1. SnGeSi6 [Pmm2], at 2 GPa: PBEsol lowest optical phonon at the zone centre (negative if imaginary) 65.33 cm⁻¹
2. KB3S5 [P1], -2.4% uniaxial strain along [010]: HSE06 lowest optical phonon at the zone centre (negative if imaginary) 67.08 cm⁻¹
3. Sc4As3S [#65]: r2SCAN lowest optical phonon at the zone centre (negative if imaginary) 116.9 cm⁻¹
4. BiLaNa2TeS3 [#6]: r2SCAN lowest optical phonon at the zone centre (negative if imaginary) 49.20 cm⁻¹, mean electronic relative permittivity 6.712, long-wavelength refractive index (mean over directions) 2.591
5. ZrTe [#187], uniaxial strain ε = -0.75% along [11-20]: HSE06 lowest optical phonon at the zone centre (negative if imaginary) 208.5 cm⁻¹
6. AgRh2Y3 [#123], ε_biax = +0.75% in the (001) plane: HSE06 lowest optical phonon at the zone centre (negative if imaginary) 55.99 cm⁻¹
7. ZrTe2 [#166]: r2SCAN+rVV10 lowest optical phonon at the zone centre (negative if imaginary) 101.7 cm⁻¹
8. ZrNa2Cs2S3Se [#1]: r2SCAN lowest optical phonon at the zone centre (negative if imaginary) 29.58 cm⁻¹, mean electronic relative permittivity 3.030, long-wavelength refractive index (mean over directions) 1.741
9. PdNb2 [#69], ε_biax = +1% in the (100) plane: r2SCAN lowest optical phonon at the zone centre (negative if imaginary) 74.45 cm⁻¹
10. HfLi2 [P6/mmm]: PBEsol lowest optical phonon at the zone centre (negative if imaginary) 170.7 cm⁻¹, resistivity from phonons at 300 K (in the basal plane) 45.65 μΩ cm, resistivity from phonons at 300 K (along c) 22.98 μΩ cm, electron-phonon coupling constant λ 0.622, electrons' mean free path at 300 K 4.913 nm
11. AlCdCuTe3 [#8]: MACE-MPA-0 (machine-learned potential) lowest optical phonon at the zone centre (negative if imaginary) 43.55 cm⁻¹
12. Ni5SbTe2 [I4/mmm], at 4 GPa: r2SCAN+rVV10 lowest optical phonon at the zone centre (negative if imaginary) 75.94 cm⁻¹
13. CuMoCo [#129]: PET-OMat-S (machine-learned potential) lowest optical phonon at the zone centre (negative if imaginary) 83.72 cm⁻¹
14. monoclinic Cu2GeS3 [Cc], +0.5% biaxial strain in the (010) plane: PBEsol lowest optical phonon at the zone centre (negative if imaginary) 66.95 cm⁻¹
15. BiSrAsO6 [#149]: r2SCAN lowest optical phonon at the zone centre (negative if imaginary) 110.6 cm⁻¹
16. Zn4CdS5 [#160], lattice parameters set to CdZn4Se5 values: r2SCAN lowest optical phonon at the zone centre (negative if imaginary) 41.92 cm⁻¹